orthorhombic ordered Cd0.2Hg0.8Te (space group Imm2, #44) by SevenNet-l3i5+D3(BJ) (machine-learned potential) => formation energy -0.16 eV per atom
PdCuAsO (space group P4/nmm), (100) surface, 7.8 Å film by DFT-PBEsol => density of states within about 0.2 eV of the Fermi level 0.568 states/eV per atom
orthorhombic BaZn2Sb2 (space group Pnma, #62) by r2SCAN+rVV10 => calculated gap between filled and empty levels 0.045 eV
monoclinic BaAg2SiSe2Te2 (space group C2, #5), (1 0 0) facet, 11.0 Å thick layer by HISS (remark: doubtful: the cells may differ in a second way, such as a distortion that only some of them made, so their differences needn't come from the stated change) => calculated band gap 2.29 eV
tetragonal Rb2MnF5 (space group P4/mmm, #123) by DFT-HSE06 (remark: doubtful) => calculated widest gap near the Fermi level 4.155 eV
Ba3ZnN2O (space group P4/mmm), As substituting for N, 1 in 8 by DFT (LDA) (remark: doubtful: it includes the strain energy of another functional's geometry) => substitution energy 0.47 eV
orthorhombic IrPb (space group Cmcm, #63) by DFT-PBEsol => density of states within about 0.4 eV of the Fermi level 0.598 states/eV per atom
monoclinic Mn3Fe4Co (space group C2/m, #12), neutral Mn vacancy defect (next to 4 Fe and 4 Mn), 32-site supercell by DFT-PBEsol (remark: doubtful) => density of states within about 0.4 eV of the Fermi level 1.178 states/eV per atom, spin polarisation near the Fermi level 25.80 %, net spin moment of the cell 51.88 μB, largest spin moment on one atom 2.411 μB